DFT results

| compound | symmetry | case | functional | remark | result |
|---|---|---|---|---|---|
| YRh2Bi2 | Pmmn | - | DFT-PBEsol | - | density of states within about 0.4 eV of the Fermi level 0.567 states/eV per atom |
| Fe3Sn4 | C2/m, No. 12 | - | HISS | - | density of states within about 0.4 eV of the Fermi level 0.269 states/eV per atom; largest spin moment on one atom 2.853 μB |
| MgLa2Cu4Si3 | P-4m2, No. 115 | Ca at the Mg position (Ca_Mg), 1 out of 4 | HISS | - | density of states within about 0.4 eV of the Fermi level 0.325 states/eV per atom |
| Au13Cu3 | Amm2, No. 38 | - | HSE12s | doubtful | density of states within about 0.4 eV of the Fermi level 0.206 states/eV per atom |
| Pd3In | Pm-3m | Co substituting for Pd, 1 in 24 | DFT-PBEsol | - | density of states within about 0.4 eV of the Fermi level 0.747 states/eV per atom; spin polarisation near the Fermi level -15.84 %; net spin moment of the cell 3.193 μB; largest spin moment on one atom 1.981 μB |
| CrZrCN | R3m, No. 160 | Hf at the Zr position (Hf_Zr), 25% Hf doping | DFT (LDA) | not the ground state | density of states within about 0.4 eV of the Fermi level 0.614 states/eV per atom; spin polarisation near the Fermi level 47.78 %; net spin moment of the cell 8.761 μB; largest spin moment on one atom 2.222 μB |
| Ti2VSi2Ge | Cmmm, No. 65 | neutral Si vacancy (Vac_Si), periodic cell with 36 atoms | DFT-PBEsol | - | density of states within about 0.4 eV of the Fermi level 0.718 states/eV per atom |
| Y4PtGa3 | P1 | neutral Pt interstitial, 32-atom cell | MS-B86bl | - | density of states within about 0.4 eV of the Fermi level 0.741 states/eV per atom |
| Pt7Ag | Fm-3m | - | TM | - | density of states within about 0.4 eV of the Fermi level 1.179 states/eV per atom |
| MnGa5 | I4/mcm | - | DFT-PBEsol | - | density of states within about 0.4 eV of the Fermi level 0.618 states/eV per atom; spin polarisation near the Fermi level -14.32 %; largest spin moment on one atom 1.394 μB |
| La10Ag8ZnCu | I4/mmm, No. 139 | - | DFT-r2SCAN | - | density of states within about 0.4 eV of the Fermi level 0.970 states/eV per atom; energy of mixing from La5Ag4Cu and La5Ag4Zn in the P4/mmm structure 2.904 meV/atom |
| ZrNbCN | P3m1, No. 156 | neutral Nb vacancy (V_Nb), periodic cell with 36 atoms | DFT-r2SCAN | - | density of states within about 0.4 eV of the Fermi level 0.233 states/eV per atom |
| MnPtNi2N | P4/mmm, No. 123 | vanadium at the Mn position, 1 out of 8 | DFT-PBEsol | doubtful: it relaxed to a cell whose proportions differ from the given one's by over 8% | density of states within about 0.4 eV of the Fermi level 0.952 states/eV per atom; spin polarisation near the Fermi level 2.30 %; net spin moment of the cell 3.592 μB; largest spin moment on one atom 2.737 μB |
| Ge3Sb2Se3Te3 | Cm, No. 8 | Cu at the Ge position (Cu_Ge) (site 2 of 3), 1 out of 9 | DFT-HSE06 | - | density of states within about 0.4 eV of the Fermi level 0.158 states/eV per atom |
| TiNb15 | Pm-3m, No. 221 | neutral Nb vacancy (V_Nb) (site 3 of 4), periodic cell with 32 atoms | r²SCAN+SOC | - | density of states within about 0.4 eV of the Fermi level 1.190 states/eV per atom |
| Ti3Zn3N | Fd-3m, No. 227 | P at the N position (P_N), 1 out of 4 | HISS | - | density of states within about 0.4 eV of the Fermi level 0.485 states/eV per atom |
| Hf6RuIn2 | P-62m, No. 189 | neutral Ru on the Hf site (Ru_Hf) (13-fold site), periodic cell with 27 atoms | DFT-HSE06 | - | density of states within about 0.4 eV of the Fermi level 0.640 states/eV per atom |
| HfAuIn | P-6m2, No. 187 | Ge at the In position (Ge_In), 1 out of 12 | HISS | doubtful | density of states within about 0.4 eV of the Fermi level 0.317 states/eV per atom |
| Sr2MgRh4Ge3 | C222, No. 21 | - | DFT (LDA) | - | density of states within about 0.4 eV of the Fermi level 0.441 states/eV per atom |
| Zr4NbC5 | R-3m | N substituting for C (site 1 of 3), 5% N | DFT-PBEsol | - | density of states within about 0.4 eV of the Fermi level 0.233 states/eV per atom |
| ScCo2ZnGe2 | P-3m1, No. 164 | - | r²SCAN+rVV10 | - | density of states within about 0.4 eV of the Fermi level 0.611 states/eV per atom |
| Zr2VCo3 | R-3m, No. 166 | neutral vanadium on the Zr site, periodic cell with 24 atoms | MS-PBEl | - | density of states within about 0.4 eV of the Fermi level 0.879 states/eV per atom; spin polarisation near the Fermi level 3.81 %; net spin moment of the cell 2.494 μB; largest spin moment on one atom 1.751 μB |
| TiNbFe4 | F-43m, No. 216 | Co at the Fe position (Co_Fe), 1 out of 16 | DFT (LDA) | - | density of states within about 0.4 eV of the Fermi level 1.465 states/eV per atom; spin polarisation near the Fermi level -10.80 % |
| CeOsSi3 | I4mm, No. 107 | neutral Ce vacancy (V_Ce), periodic cell with 25 atoms | DFT-r2SCAN | doubtful | density of states within about 0.4 eV of the Fermi level 0.972 states/eV per atom |
| Ta3CrC4 | P4/mmm | Fe substituting for Cr, 1 in 4 | DFT-HSE06 | - | density of states within about 0.4 eV of the Fermi level 0.244 states/eV per atom; spin polarisation near the Fermi level 17.85 %; net spin moment of the cell 10.76 μB; largest spin moment on one atom 2.975 μB |
| Mg3Y3PdCuAl | P3, No. 143 | neutral Y vacancy (V_Y), periodic cell with 27 atoms | optB88-vdW | - | density of states within about 0.4 eV of the Fermi level 0.729 states/eV per atom |
| Zr3Pd4Sb4 | P1, No. 1 | - | BEEF-vdW | - | density of states within about 0.4 eV of the Fermi level 0.366 states/eV per atom |
| Sc3ZrSn2N2 | P3m1 | Mo substituting for Zr, 1 in 4 | BEEF-vdW | - | density of states within about 0.4 eV of the Fermi level 0.413 states/eV per atom |
| Cu2GeS3 | Imm2 | As substituting for S (next to 3 Cu and 1 Ge), 1 in 15 | DFT-PBEsol | - | density of states within about 0.4 eV of the Fermi level 0.216 states/eV per atom |
| TaMoRhCo | Fmmm, No. 69 | - | optB88-vdW | - | density of states within about 0.4 eV of the Fermi level 0.913 states/eV per atom; energy of mixing from Mo2RhCo and Ta2RhCo in the Pmmm structure -12.91 meV/atom |
| Hf5Ti2C7 | C2/m | - | HSE12 | - | density of states within about 0.4 eV of the Fermi level 0.090 states/eV per atom |
| Ti4C2AsSe | P-6m2, No. 187 | neutral native Se interstitial (Se_i), periodic cell with 32 atoms | DFT-PBEsol | - | density of states within about 0.4 eV of the Fermi level 0.372 states/eV per atom |